First-principles data

Calculations on Pt2CoMo (space group Pmm2) (↑↑↓↓ spin order) with r²SCAN yield a magnetization M of 0.00 μB per atom.
With LDA, we obtain for Al5Co2Mn (space group I4/mmm) a magnetization M of 0.23 μB per atom.
Calculations on Ni9FeMn2 (space group P-3m1) with HISS yield a magnetization M of 1.44 μB per atom.
With PBEsol, we obtain for Al6CrHf (space group P4/mmm) (parallel (FM) spin order) a magnetization M of 0.20 μB per atom.
With r²SCAN, we obtain for AlZnTm (space group P63/mmc) a magnetization M of 0.52 μB per atom.
Calculations on HfZr2VN4 (space group C2) (spins ferromagnetic) with HSE06 yield a magnetization M of 0.28 μB per atom.
Calculations on La2Ni3MnGa4 (space group P-4m2) with MS-B86bl yield a magnetization M of 0.33 μB per atom.
Calculations on CoGeF4 (space group Pmn21) with LDA yield a magnetization M of 0.50 μB per atom.
With PBEsol, we obtain for Co4NiGe2 (space group R-3m) (+1.5% equibiaxial strain in (0001)) a magnetization M of 0.29 μB per atom.
With r²SCAN, we obtain for CuCo9Fe2 (space group P4/mmm) a magnetization M of 1.82 μB per atom.
Calculations on Fe2Na2OSe2 (space group I4/mmm) (parallel (FM) spin order) with HSE06 yield a magnetization M of 1.14 μB per atom.
With r²SCAN, we obtain for CuPt4Ni3 (space group P4/mmm) a magnetization M of 0.52 μB per atom.
With r²SCAN, we obtain for Cr3Zn3O8 (space group R-3m) (on the lattice of Mo3Zn3O8) a magnetization M of 0.57 μB per atom.
With PBEsol, we obtain for Y6FeO12 (space group R-3) a magnetization M of 0.21 μB per atom.
With r²SCAN, we obtain for ZrV2Te4 (space group C2/m) a magnetization M of 0.00 μB per atom.
With PBEsol+SOC, we obtain for Na2ScTiO4 (space group P2/m) (+2.4% biaxial strain in the (001) plane) a magnetization M of 0.12 μB per atom.
Calculations on RbCrSe2 (space group R-3m) (spins up-up-down-down) with PBEsol yield a magnetization M of 0.00 μB per atom.
Calculations on Sn2NiF6 (space group P-3) (spins ferromagnetic) with HSE06 yield a magnetization M of 0.22 μB per atom.
With HISS, we obtain for NiMg2SrF8 (space group P2/m) a magnetization M of 0.17 μB per atom.
With rev-vdW-DF2, we obtain for CrSCl (space group P3m1) a magnetization M of 1.00 μB per atom.
Calculations on Ce2STeH2 (space group P-3m1) with r²SCAN yield a magnetization M of 0.33 μB per atom.
With TM, we obtain for Mn3PO7 (space group R3m) a magnetization M of 1.09 μB per atom.
Calculations on CoPtFe5Mn (space group Amm2) with PBEsol yield a magnetization M of 2.23 μB per atom.
Calculations on V3TaHf2C4 (space group P-3m1) with optB86b-vdW yield a magnetization M of 0.20 μB per atom.
Calculations on Cu3NiCo (space group Imm2) (at 20 GPa) with r²SCAN yield a magnetization M of 0.42 μB per atom.
With TM, we obtain for BaMnO2 (space group P3121) a magnetization M of 1.25 μB per atom.
With PBEsol+SOC, we obtain for CoNiSi (space group P4/nmm) a magnetization M of 0.12 μB per atom.
With r2SCAN+SOC, we obtain for NdCN2F (space group Cmcm) a magnetization M of 0.60 μB per atom.
With N12, we obtain for LiAuMn (space group I4mm) (uud state) a magnetization M of 0.40 μB per atom.
Calculations on Cu3Ni6Ru4Co2 (space group C2/m) (ε_[010] = -1.5%, uniaxial) with r²SCAN yield a magnetization M of 0.47 μB per atom.
Calculations on Co4IrTa (space group F-43m) (-0.75% equibiaxial strain in (001)) with r²SCAN yield a magnetization M of 1.24 μB per atom.
Calculations on Cr4Cu2CN (space group Pmm2) (-0.75% uniaxial strain along [001]) with r²SCAN (remark: doubtful) yield a magnetization M of 0.08 μB per atom.